Simulation summary

Crystal  Symmetry  Case  Theory  Remark  Result  experiment
Zr2CoGe  P2_1/m, monoclinic  -  r2SCAN+rVV10  -  calculated Eg 0.00 eV  -
rhombohedral LaGaO3  R-3c  Hg substituting for Ga, 1 in 6  hybrid DFT (HSE06)  -  calculated largest energy gap near the Fermi level 3.329 eV; calculated occupied-unoccupied gap 0.021 eV; net spin magnetisation per cell 1 μB; maximum spin magnetic moment on a single atom 0.187 μB  undoped LaGaO3 (orthorhombic perovskite, Pnma): band gap 4.4 eV
Ti4NbGa3  I4/mmm, tetragonal  -  DFT-PBEsol  -  near-Fermi-level density of states (DOS, window half-width ≈ 0.2 eV) 0.469 states/eV per atom; Hill-averaged shear modulus GH 57.38 GPa; VRH-averaged elastic modulus E 150.9 GPa; C11 232.2 GPa; C12 42.87 GPa; C13 127.0 GPa  -
Mg2SiO4  Cmc2_1, orthorhombic  Co_{Mg} (4-fold site), 1 in 12  hybrid DFT (HSE06)  doubtful: a label or description may not fit the structure that was computed  ⟨dNN⟩ (dopant site, 4-fold coordination) 2.053 angstrom  -
VRh6Al  P4/mmm, tetragonal  -  DFT (LDA)  -  near-Fermi-level density of states (DOS, window half-width ≈ 0.4 eV) 0.852 states/eV per atom  -
In3GaSe3S  -  neutral Se vacancy (site 3 of 3) in a sheet, 32-atom cell  DFT (r2SCAN)  -  calculated largest energy gap near the Fermi level 1.449 eV; calculated occupied-unoccupied gap 1.449 eV  -
GaInSe3  Cmc2_1, orthorhombic  -  HSE06+D3  -  ρ 5.403 g/cm^3; mean nearest-neighbor separation 2.458 angstrom; unit cell dimension a 3.929 angstrom; lattice parameter b 20.46 angstrom; c-axis lattice parameter 6.444 angstrom; average nearest-neighbor distance around In (CN = 6) 2.749 angstrom  -
La4Pd2Ag5  P2/m, monoclinic  (100) surface plane, 14.8 Å film  HISS  -  calculated Eg 0.00 eV  -
CoCuInBi  Pmc21  (110) surface, 16.1 Å film  DFT-PBEsol  -  surface energy σ 0.87 J m-2  -
IrRhCuSi  F-43m, cubic  V_{Cu}^0, 32-atom cell  DFT (r2SCAN)  -  average outward displacement of the defect's nearest neighbors -0.038 angstrom; max. displacement of host atoms 0.060 angstrom  -
Ag2GaAl6  C2/m  -  DFT-PBEsol  without LO-TO splitting  highest phonon wavenumber at q = 0 (without LO–TO splitting) 283 cm-1  -
ordered BiOBr0.5I0.5  P4mm, tetragonal  2D slab, 2 layers  DFT (LDA)  doubtful  IP 6.50 eV  -
ordered Ge0.4Si0.6  Cm, monoclinic  V_{Ge}^0 (site 4 of 4), 30-atom cell, Ge-rich  AM05  doubtful: it includes the strain energy of another functional's geometry  defect formation energy 2.80 eV  -
Mg2ZnO3  Cmmm, orthorhombic  (010) surface plane, 6.4 Å film  hybrid DFT (HSE06)  -  calculated lowest direct bandgap 4.361 eV  -
Pb4SnSe2Te3  C2/m, monoclinic  (010) surface plane, 8.9 Å film  DFT (r2SCAN)  -  mean nearest-neighbor separation 2.933 angstrom; z_max − z_min of the slab's atomic positions 7.248 angstrom; smallest interatomic separation 2.745 angstrom  -
Sr3Fe2CoO9  P-3m1  K substituting for Sr (site 2 of 2), 1 in 9  r2SCAN+rVV10  -  substitutional energy 4.46 eV  -
Pt3NiAl4  P4/mmm  neutral Pt vacancy (8-fold site), 32-atom cell  r2SCAN+rVV10  -  near-Fermi-level density of states (DOS, window half-width ≈ 0.4 eV) 0.360 states/eV per atom  -
Mo3S3Br  R-3, rhombohedral  V_{Mo}^0, 28-atom cell  DFT (r2SCAN)  -  average outward displacement of the defect's nearest neighbors -0.048 angstrom; max. displacement of host atoms 0.289 angstrom  -
SrScSb  P4/nmm, tetragonal  (100) surface plane, 11.3 Å film  DFT-PBEsol  -  surface energy σ 0.85 J m-2  -
SnNi3S2Se2  C2, monoclinic  -  r2SCAN+SOC  -  near-Fermi-level density of states (DOS, window half-width ≈ 0.4 eV) 0.760 states/eV per atom  -
WMo2Se6  -  Mo_{Se}^0 (next to 2 Mo and 1 W) in a sheet, 27-atom cell  DFT-PBEsol  doubtful  IP 4.14 eV  -
La4PdAg3  P4/mmm, tetragonal  -  PET-OMat-S (machine-learned potential)  without LO-TO splitting  highest phonon wavenumber at q = 0 (without LO–TO splitting) 99 cm-1  -
La3Au2Si4  C2/m, monoclinic  (010) surface plane, 8.5 Å film  DFT (r2SCAN)  -  mean nearest-neighbor separation 2.628 angstrom; z_max − z_min of the slab's atomic positions 6.367 angstrom; smallest interatomic separation 2.333 angstrom  -
V8W  I4/mmm, tetragonal  (101) surface plane, 11.3 Å film  DFT (r2SCAN)  -  near-Fermi-level density of states (DOS, window half-width ≈ 0.2 eV) 1.245 states/eV per atom  -